Computed values

Compound  Space group  Case  Functional  Remark  Work function [eV]
Ga2IrRuSr(100) surface  I-4m2, #119  6.4 Å thick film  HSE03  -  3.92
IrNb2Si2(100) surface  P4/mbm, #127  12.2 Å thick film  PBEsol  -  4.33
Ti2N  P-31m  (10-10) surface, 11.8 Å film  HSE06  -  3.10
Rh5VTi6(010) surface  Cmmm, #65  19.3 Å thick film  r2SCAN  -  4.42
Co3Mn(11-20) surface  P-6m2, #187  7.3 Å thick film  r2SCAN  doubtful  4.17
Al2Zn3Mg2  -  (010) film, ~10 Å thick, indexed on the ordered crystal's axes, outermost Mg replaced by Cd  PBEsol  -  4.43
Sn4Rh(110) surface  I4_1/acd, #142  4.4 Å thick film  r2SCAN  -  4.45
PtNb4Ta5  -  (110) film, ~9 Å slab cut parallel to {110} of the cubic parent structure, with Zr occupying the outermost Nb sites  BEEF-vdW  -  4.45
PdCo2(10-10) surface  P-62m, #189  3.9 Å thick film  HSE06  -  4.57
Zr4VCN4  I4mm  (110) surface, 9.0 Å film  HSE06  -  2.39
BiSnTi4N2(11-20) surface  P-6m2, #187  6.4 Å thick film  PBEsol  -  3.79
IrRhAl4  -  (010) film, about 7 Å thick (on the ordered crystal's own axes)  LDA  -  4.46
Ga5Ge(010) surface  Cmmm, #65  17.9 Å thick film  PBEsol  -  4.27
Ga2AuIrLa(100) surface  P4/nmm, #129  6.4 Å thick film  PBEsol  -  4.00
V2CGe(11-20) surface  R3m, #160  8.8 Å thick film  vdW-DF2  -  4.47
RuGdO4(001) surface  P2_1/c, #14  10.8 Å thick film  PBEsol  not the ground state; doubtful  4.49
TiTaNbRh  F-43m  (110) surface, 4.5 Å film  GAM  -  4.14
Au5Pd4  -  (100) film, ~8 Å slab cut parallel to {110} of the cubic parent structure, with Cu occupying the outermost Au sites  HSE12s+SOC  -  4.73
Ir2YP2(100) surface  P4/nmm, #129  8.2 Å thick film  TASK  -  3.88
W3GeSi5(110) surface  I4mm, #107  4.6 Å thick film  optB88-vdW  -  4.64
Zn2IrMg2(001) surface  C2/c, #15  6.6 Å thick film  r2SCAN  -  3.58
KTl  P63/mmc  (11-20) surface, 10.7 Å film  LDA  -  2.68
MoW2SiC4(11-20) surface  P3m1, #156  6.2 Å thick film  r2SCAN+SOC  doubtful: the cells may differ in a second way, such as a distortion that only some of them made, so their differences needn't come from the stated change  4.62
CoNi4Cu5  C2/m  (100) surface, 18.6 Å film  PBEsol  -  4.58
MnAu2Ag  I-4m2  (100) surface, 4.0 Å film  LDA  -  4.92
CuSr2  -  (110) film, about 8 Å thick, with palladium in place of the outermost copper  PBEsol  -  2.65
RuCuAl3  I4mm  (110) surface, 6.6 Å film  r2SCAN  -  4.60
Ta3WMo2  P4/mmm  (101) surface, 9.1 Å film  HSE06  -  3.76
Zn5Sc4Ca(110) surface  P4/mmm, #123  9.5 Å thick film  WC  -  2.87
RhAsP(001) surface  P2_1/c, #14  11.0 Å thick film  PBEsol  -  4.90
PbPdLa(10-10) surface  P-62m, #189  13.4 Å thick film  PBEsol  -  2.97
YCaS2(11-20) surface  P6_3/mmc, #194  5.8 Å thick film  PBEsol  -  2.61